Computed values

1. ZnIn2SnP4 (space group I-42m), (102) surface: r2SCAN+rVV10 ionization energy 5.4 eV